Simulation summary

tetragonal intermetallic CaPt2GaPb in P4/nmm, No. 129, -2.4% (001) biaxial strain, out-of-plane dimension fixed by LAK -> average DOS within approximately ±0.2 eV of the Fermi level 0.437 states/eV per atom
trigonal ordered Mg0.5Cd0.5S in P3m1, No. 156, keeping the MgZnS2 lattice by SCAN+rVV10 -> orientationally averaged effective hole mass (harmonic average) 0.577 m₀